Task: estimate the r2SCAN+rVV10 result for rhombohedral CdCN2(11-20) on cubic YNiBi(110).
Answer: interfacial work of separation 1.68 J/m², smallest cross-interface atomic separation 2.00 Å and interfacial dipole shift -0.311 eV

Q: What does r2SCAN+rVV10 give for hexagonal Pm(0001) on hexagonal BeO(11-20) (remark: this method failed a lab check: work of separation)?
A: The interfacial work of separation is 1.13 J/m².

Q: What does r2SCAN+rVV10 give for rhombohedral CaPtF6(01-12) on orthorhombic Ta3N5(001)?
A: The interfacial work of separation is 1.05 J/m², the smallest cross-interface atomic separation is 2.01 Å and the interfacial dipole shift is 0.851 eV.

Q: What does r2SCAN+rVV10 give for cubic Nb(110) on tetragonal Zn3P2(100) (remark: this method failed a lab check: work of separation)?
A: The interfacial work of separation is 3.11 J/m².